F3LiMn (No. 148) | WC (remark: not the ground state; doubtful: it includes the strain energy of another functional's geometry) | total energy with respect to the Pccn structure 6.37 meV atom⁻¹
high quartz (O2Si) | DFT-LDA (remark: doubtful: it includes the strain energy of another functional's geometry) | total energy with respect to the Pccn structure -2.57 meV atom⁻¹